First-principles data

Task: estimate the rev-vdW-DF2 result for an ordered monolayer of the alkyne C20H38 (R-C≡CH → RCC* + ½ H2, R = octadecyl) on bare Rh(111) (4.6 molecules per nm², 2 per cell) (remark: this kind of calculation missed its lab check; such changes were mostly too negative).
Answer: work function change upon coating -1.46 eV

Task: estimate the r2SCAN+rVV10 on rev-vdW-DF2 geometries result for an ordered monolayer of the phosphonic acid C4H11O3P (R-PO(OH)2 → RPO3H* + H*, R = butyl, H* on a surface anion) on bare rutile GeO2(110) (4.2 molecules per nm², 3 per cell) (remark: this kind of calculation missed its lab check; sensitive to the slab's thickness; such changes were mostly too negative; not every molecule is bonded to the surface; protons moved, so the layer isn't quite the equation's product).
Answer: WF shift vs. uncoated substrate (flat-band vacuum-level step) -2.71 eV

Task: estimate the rev-vdW-DF2 result for an ordered monolayer of the phosphonic acid C11H25O4P (R-PO(OH)2 → RPO3H* + H*, R = 11-hydroxyundecyl, H* on a surface anion) on pristine (10-10) face of GaN (4.06 molecules per nm², 2 per cell) (remark: this kind of calculation missed its lab check; such changes were mostly too negative; protons moved, so the layer isn't quite the equation's product).
Answer: WF shift vs. uncoated substrate (flat-band vacuum-level step) 1.40 eV

Q: What does BEEF-vdW on rev-vdW-DF2 geometries give for an ordered monolayer of the thiol C11H24S (R-SH → RS* + ½ H2, R = undecyl) on adsorbate-free Al(111) surface (4.84 molecules per nm², 1 per cell) (remark: this kind of calculation missed its lab check; such changes were mostly too negative; a thicker slab binds a little more weakly)?
A: The work function change upon coating is -0.86 eV.

Q: What does BEEF-vdW on rev-vdW-DF2 geometries give for an ordered monolayer of the alcohol C12H26O (R-OH → RO* + H*, R = dodecyl, H* on a surface anion) on clean monoclinic ZrO₂(001) (3.73 molecules per nm², 1 per cell) (remark: this kind of calculation missed its lab check; such changes were mostly too negative; the surface may rebuild to a lower form)?
A: The WF shift vs. uncoated substrate (flat-band vacuum-level step) is -1.11 eV.

Q: What does BEEF-vdW on rev-vdW-DF2 geometries give for an ordered monolayer of the thiol C12H23F3S (R-SH → RS* + ½ H2, R = 12,12,12-trifluorododecyl) on adsorbate-free Ta(110) surface (3.72 molecules per nm², 2 per cell) (remark: this kind of calculation missed its lab check; such changes were mostly too negative)?
A: The work function change upon coating is -1.09 eV.

Q: What does BEEF-vdW on rev-vdW-DF2 geometries give for an ordered monolayer of the phosphonic acid C12H27O3P (R-PO(OH)2 → RPO3H* + H*, R = dodecyl, H* on a surface anion) on alpha-phase Al₂O₃ with a clean exposed (1-102) plane (2.74 molecules per nm², 2 per cell) (remark: this kind of calculation missed its lab check; such changes were mostly too negative; protons moved, so the layer isn't quite the equation's product)?
A: The WF shift vs. uncoated substrate (flat-band vacuum-level step) is -0.13 eV.

Q: What does BEEF-vdW on rev-vdW-DF2 geometries give for an ordered monolayer of the carboxylic acid C12H22O2 (R-COOH → RCOO* + ½ H2, R = undec-10-enyl) on adsorbate-free Au(111) surface (3.92 molecules per nm², 2 per cell) (remark: this kind of calculation missed its lab check; such changes were mostly too negative; without the herringbone reconstruction)?
A: The work function change upon coating is -0.35 eV.